Calculated properties

Ru adatom on free-standing 1H-phase MoS2 monolayer under 4% biaxial tension with a top-face and a bottom-face S vacancy placed as close as possible
functional: rev-vdW-DF2 on r2SCAN+rVV10 geometries
remark: not checked against measurements; assumes that the spin changes freely; leaving the opening costs more
ΔE‡ for passage through the sheet, relative to the landing site: 0.65 eV
permeation barrier across the sheet, referenced to the lowest-energy site: 0.96 eV

one Na atom on free-standing graphene with a Stone-Wales defect
functional: HSE06+rVV10 on r2SCAN+rVV10 geometries
remark: not checked against measurements
ΔE‡ for passage through the sheet, relative to the landing site: 9.07 eV